Within DFT (r2SCAN), Rb2AgBiF6 (P21/c) is found to have a mean Rb Bader volume of 26.5 Å^3, a mean Ag Bader volume of 20.0 Å^3, a mean Bi Bader volume of 17.3 Å^3 and a mean F Bader volume of 17.1 Å^3.
ScNiRhSn (F-43m) was studied in DFT (r2SCAN), where its mean Sc Bader volume equals 10.0 Å^3, its mean Ni Bader volume equals 14.8 Å^3, its mean Rh Bader volume equals 20.0 Å^3 and its mean Sn Bader volume equals 18.4 Å^3.
Within DFT (r2SCAN), DyOsB2 (Pnma) is found to have a mean Dy Bader volume of 13.9 Å^3, a mean Os Bader volume of 18.1 Å^3 and a mean B Bader volume of 8.7 Å^3.
Within r2SCAN+U, Cu2Cl3 (Cc) is found to have a mean Cu Bader volume of 13.8 Å^3 and a mean Cl Bader volume of 27.1 Å^3.
BaSr3Ca2Mo2O12 (R3m) was studied in DFT (r2SCAN), where its mean Ba Bader volume equals 22.8 Å^3, its mean Sr Bader volume equals 17.9 Å^3, its mean Ca Bader volume equals 10.4 Å^3, its mean Mo Bader volume equals 8.1 Å^3 and its mean O Bader volume equals 14.3 Å^3.
Within DFT (r2SCAN), Na3U2NpN6 (C2/m) is found to have a mean Na Bader volume of 9.1 Å^3, a mean U Bader volume of 16.8 Å^3, a mean Np Bader volume of 17.3 Å^3 and a mean N Bader volume of 16.9 Å^3.
Within r2SCAN+rVV10, C4H5O3F3 (C2) is found to have a mean C Bader volume of 5.7 Å^3, a mean H Bader volume of 4.3 Å^3, a mean O Bader volume of 16.4 Å^3 and a mean F Bader volume of 14.7 Å^3.
Within DFT (r2SCAN), K6O(PO4)Cl (F-43m) is found to have a mean K Bader volume of 22.6 Å^3, a mean P Bader volume of 3.0 Å^3, a mean O Bader volume of 19.5 Å^3 and a mean Cl Bader volume of 47.8 Å^3.
Within DFT (r2SCAN), Ni14GeSb (P4/mmm) is found to have a mean Ni Bader volume of 10.8 Å^3, a mean Ge Bader volume of 13.0 Å^3 and a mean Sb Bader volume of 15.4 Å^3.
K2YBiTe4 (P2/m) was studied in r2SCAN+rVV10, where its mean K Bader volume equals 22.5 Å^3, its mean Y Bader volume equals 16.7 Å^3, its mean Bi Bader volume equals 26.3 Å^3 and its mean Te Bader volume equals 49.4 Å^3.
Within DFT (r2SCAN), LaMgPt4Al2 (R-3m) is found to have a mean La Bader volume of 21.4 Å^3, a mean Mg Bader volume of 4.6 Å^3, a mean Pt Bader volume of 26.1 Å^3 and a mean Al Bader volume of 6.3 Å^3.
TaNiSe3 (P21/m) was studied in r2SCAN+rVV10, where its mean Ni Bader volume equals 13.0 Å^3, its mean Ta Bader volume equals 13.4 Å^3 and its mean Se Bader volume equals 27.0 Å^3.
Within DFT (r2SCAN), Zr6Co5Ru (Cmmm) is found to have a mean Zr Bader volume of 14.2 Å^3, a mean Co Bader volume of 18.4 Å^3 and a mean Ru Bader volume of 23.0 Å^3.
CaAg4In8 (I4/mmm) was studied in DFT (r2SCAN), where its mean Ca Bader volume equals 16.5 Å^3, its mean Ag Bader volume equals 20.9 Å^3 and its mean In Bader volume equals 24.3 Å^3.
ThMn4Al8 (I4/mmm) was studied in DFT (r2SCAN), where its mean Th Bader volume equals 22.9 Å^3, its mean Mn Bader volume equals 17.4 Å^3 and its mean Al Bader volume equals 14.4 Å^3.
Ta6NbRu5 (Immm) was studied in DFT (r2SCAN), where its mean Ta Bader volume equals 14.1 Å^3, its mean Nb Bader volume equals 15.3 Å^3 and its mean Ru Bader volume equals 18.4 Å^3.
Ba6RhPtAg2 (P21/c) was studied in DFT (r2SCAN), where its mean Ba Bader volume equals 35.6 Å^3, its mean Rh Bader volume equals 40.8 Å^3, its mean Pt Bader volume equals 42.5 Å^3 and its mean Ag Bader volume equals 50.4 Å^3.
Within r2SCAN+rVV10, Ge2S3I2 (P-3) is found to have a mean Ge Bader volume of 13.7 Å^3, a mean S Bader volume of 32.4 Å^3 and a mean I Bader volume of 48.3 Å^3.
TaRu2 (Cmmm) was studied in DFT (r2SCAN), where its mean Ta Bader volume equals 13.0 Å^3 and its mean Ru Bader volume equals 15.9 Å^3.
KAg3S2 (Fd-3m) was studied in DFT (r2SCAN), where its mean K Bader volume equals 19.9 Å^3, its mean Ag Bader volume equals 21.5 Å^3 and its mean S Bader volume equals 28.1 Å^3.
Mg4Ga5Al2 (P2/m) was studied in DFT (r2SCAN), where its mean Mg Bader volume equals 6.5 Å^3, its mean Ga Bader volume equals 25.9 Å^3 and its mean Al Bader volume equals 22.7 Å^3.
Within DFT (r2SCAN), La2Ni4SnGe3 (P-4m2) is found to have a mean La Bader volume of 20.9 Å^3, a mean Ni Bader volume of 15.0 Å^3, a mean Sn Bader volume of 20.2 Å^3 and a mean Ge Bader volume of 18.7 Å^3.
Within r2SCAN+rVV10, RbCdAuS2 (Pcca) is found to have a mean Rb Bader volume of 28.3 Å^3, a mean Cd Bader volume of 18.0 Å^3, a mean Au Bader volume of 27.1 Å^3 and a mean S Bader volume of 29.8 Å^3.
Within DFT (r2SCAN), LiVOsSi (F-43m) is found to have a mean Li Bader volume of 2.8 Å^3, a mean V Bader volume of 10.2 Å^3, a mean Os Bader volume of 22.6 Å^3 and a mean Si Bader volume of 14.4 Å^3.